Calculated properties

Compound & Space group & System & Functional & Remark & Result \\
\hline
4H-SiC & P63mc & Re on Si's site, 4H polytype, hexagonal (h) Si site, charge +1, 2 unpaired electrons, no free-carrier scattering, 1e20 defects/cm³, averaged over directions & r²SCAN + T-matrix and Boltzmann transport & this method missed its lab check on dopants that give free carriers; the defect's scattering is probably a little low; leaves out scattering by the defect's spin or reorientation & 300 K lattice thermal conductivity with phonon MFPs boundary-limited to 20 nm 25.3 W/(m K); 300 K lattice thermal conductivity with phonon MFPs boundary-limited to 100 nm 52.6 W/(m K); 300 K lattice thermal conductivity with phonon MFPs boundary-limited to 1000 nm 79.7 W/(m K) \\
β-Ga$_{2}$O$_{3}$ & No. 12 & Cd at the Ga position, 1×10²⁰ defects per cm³ on octahedral gallium sites, each of charge -1, ignoring scattering by free electrons and holes, mean over crystal directions & r²SCAN + T-matrix and Boltzmann transport & this method missed its lab check on dopants that give free carriers & lattice thermal conductivity κ$_{L}$ at 300 K in the mass-only approximation for defect scattering 18.1 W/(m K) \\
ZnInGaO4 & R3m & Na on In's site, ordered model, neutral, 1e20 defects/cm³, averaged over directions & HSE06 (partly with r²SCAN force constants) + T-matrix and Boltzmann transport & the same calculation in r2SCAN missed its lab check; the real, disordered material conducts heat much less well & 300 K lattice thermal conductivity with phonon MFPs boundary-limited to 20 nm 4.63 W/(m K); 300 K lattice thermal conductivity with phonon MFPs boundary-limited to 100 nm 7.30 W/(m K); 300 K lattice thermal conductivity with phonon MFPs boundary-limited to 1000 nm 11.5 W/(m K) \\
cubic diamond (C) & - & substitutional Ni, q = +2, without phonon-carrier scattering & r²SCAN + T-matrix and Boltzmann transport & this method missed its lab check on dopants that give free carriers & lattice thermal conductivity at 300 K for a defect concentration of 1 × 10¹⁷ cm⁻³ 2320 W/(m K); phonon thermal conductivity at 300 K and a defect density of 1 × 10¹⁸ cm⁻³ 2180 W/(m K); k$_{L}$ (300 K, defect conc. 1e19 cm⁻³) 1580 W/(m K); lattice thermal conductivity at 300 K for a defect concentration of 1 × 10²⁰ cm⁻³ 609 W/(m K) \\